[r2SCAN+rVV10 with HSE06 band edges] As2SSe2 (space group C2/m), Co_As defect, Wyck. 4i, x/a = 0.29, y/b = 0, z/c = 0.87 (remark: further charges may be stable): (0/-) defect level above the top of the valence band = 0.71 eV, (0/-) defect level below the bottom of the conduction band = 0.40 eV, (-/3-) defect level above the top of the valence band = 0.88 eV, (-/3-) defect level below the bottom of the conduction band = 0.23 eV, (3-/4-) defect level above the top of the valence band = 0.94 eV, (3-/4-) defect level below the bottom of the conduction band = 0.17 eV
[r2SCAN+U] YTi0.25Fe0.75O3 (space group Pnma), random alloy: average Ti–O nearest-neighbor distance = 1.97 Å, average Fe–O nearest-neighbor distance = 2.05 Å
[r2SCAN with HSE06 band edges] ordered Ge0.3125Si0.6875 (space group P1), Ga_Ge defect, 1a site at x = 0.49, y = 0.43, z = 0.69, growth conditions giving the lowest defect formation energy: formation energy E_f of the defect with charge 0 for a Fermi level at the top of the valence band = 0.67 eV, formation energy E_f of the defect with charge -1 for a Fermi level at the top of the valence band = 0.70 eV
[r2SCAN+rVV10] In2S2Se (space group P-3m1): electron affinity of the monolayer = 5.85 eV, out-of-plane distance between a layer's outermost nuclei = 6.18 Å, monolayer strain on release from the crystal = -0.2 %, centre-to-centre layer separation in the crystal = 9.19 Å, d_min (interlayer, atom to atom) = 3.76 Å